First-principles data

## Pb<sub>7</sub>Se<sub>3</sub>Te<sub>4</sub> [P1, no. 1], neutral missing tellurium atom (site 1 of 4), 42-atom supercell, elemental reference states
HSE06 results
E<sub>f</sub>: 2.3 eV

## β-cobalt, substitutional lead, 1-in-27 replacement
MS-B86bl results
DOS near E<sub>F</sub> (about ±0.4 eV): 0.738 states/eV per atom
spin polarization near the Fermi level: -59.05 %
largest single-site spin moment (m<sub>max</sub>): 1.822 μB

## LaPt [Fm-3m, no. 225], (110) surface plane, 12.6 Å thick layer
r2SCAN+SOC results
E<sub>vac</sub> − E<sub>F</sub>: 3.2 eV

## Cs<sub>2</sub>TeCl<sub>4</sub>Br<sub>2</sub> [I4/mmm, no. 139], (100) surface plane, 15.1 Å thick layer
r2SCAN+D4 results
computed E<sub>g</sub>: 2.6 eV

## Y<sub>4</sub>AgAl<sub>3</sub> [P4/mmm, no. 123], (110) surface plane, 12.6 Å thick layer
LDA results
E<sub>vac</sub> − E<sub>F</sub>: 3.2 eV

## Na<sub>2</sub>CdBr<sub>4</sub> [Cmmm, no. 65], neutral sodium-on-cadmium antisite defect, 28 atoms per supercell
r2SCAN results
average outward displacement of the defect's nearest neighbors: 0.151 angstrom
largest displacement of a host atom: 0.171 angstrom

## CaCuIn<sub>2</sub> [Cmcm, no. 63], (010) surface plane, 10.6 Å thick layer
HSE06 results
DOS near E<sub>F</sub> (about ±0.2 eV): 0.305 states/eV per atom

## IrCo<sub>2</sub>Pt [R-3m, no. 166], (11-20) surface plane, 13.2 Å thick layer
PBEsol results
surface energy σ: 2.7 J/m^2

## ordered Cd<sub>0.5</sub>Zn<sub>0.5</sub>O [I-42d, no. 122], neutral missing zinc atom, 32 atoms per supercell
r2SCAN results
average outward displacement of the defect's nearest neighbors: 0.236 angstrom
largest displacement of a host atom: 0.240 angstrom

## Pt<sub>3</sub>SSe<sub>2</sub>Te<sub>3</sub> [Cm, no. 8], neutral missing selenium atom (site 2 of 2), 27 atoms per supercell
MS2 results
DOS near E<sub>F</sub> (about ±0.4 eV): 0.327 states/eV per atom

## Cu<sub>2</sub>SiS<sub>3</sub>, thin film exposing the (010) face, film thickness ~11 Å, plane indexed on the ordered lattice
HSEsol results
electron affinity χ: 4.2 eV

## RuIrNi<sub>2</sub>Al<sub>4</sub> [R-3m, no. 166], neutral aluminum-on-iridium antisite defect, 32-atom supercell, elemental reference states
OFR2 results
remark: doubtful: it includes the strain energy of another functional's geometry
E<sub>f</sub>: 2.2 eV

## scandium polonide [P6<sub>3</sub>/mmc, no. 194]
LDA results
computed E<sub>g</sub>: 0.0 eV

## LiBiSe [P2<sub>1</sub>/m, no. 11]
PET-OMAD-S+D3(BJ) (machine-learned potential) results
volume per atom: 24 Å³/atom

## CaMo<sub>6</sub>Te<sub>6</sub> [P-6, no. 174], neutral missing tellurium atom (site 2 of 2), 26-atom supercell, elemental reference states
HSE06 results
remark: doubtful: it includes the strain energy of another functional's geometry
E<sub>f</sub>: 2.7 eV

## InGa<sub>5</sub>BAs<sub>7</sub> [R3m, no. 160]
PET-OMAD-S (machine-learned potential) results
heat of formation: -0.1 eV per atom

## Rb<sub>2</sub>Au<sub>2</sub>SeTe [Amm2, no. 38]
LDA results
directionally averaged hole effective mass (harmonic mean): 0.723 m_e

## VMo2O8 [P-3m1]
LDA results
magnetization M: 0.1 μB per atom

## K<sub>2</sub>CdSn [Cmcm, no. 63], aluminum atom occupying a cadmium lattice site, 1-in-8 replacement
r2SCAN results
computed E<sub>gap</sub> (HOMO-LUMO): 0.000 eV

## AgAl<sub>3</sub>As<sub>2</sub>Te<sub>2</sub> [P-4m2, no. 115], selenium atom occupying a tellurium lattice site, 1-in-8 replacement
HSE06 results
remark: doubtful: it includes the strain energy of another functional's geometry
ΔE<sub>sub</sub>: -0.6 eV

## Mg<sub>2</sub>CdZnTe<sub>4</sub> [I-42m, no. 121], antimony atom occupying a cadmium lattice site, 1-in-4 replacement
HSE06 results
computed E<sub>gap</sub> (HOMO-LUMO): 0.000 eV

## Sr2Sc2CuAgTe6 [Amm2]
r2SCAN results
heat of formation: -1.3 eV per atom

## Au6 Ce1 Ge6 Sr2 [Fmmm]
r2SCAN results
heat of formation: -0.5 eV per atom

## Ba2Ir3O9 [I23], Co substituting for Ir, 1 in 6
r2SCAN+rVV10 results
DOS near E<sub>F</sub> (about ±0.4 eV): 0.404 states/eV per atom
spin polarization near the Fermi level: -15.03 %
total magnetization of the cell: 1.988 μB
largest single-site spin moment (m<sub>max</sub>): 0.754 μB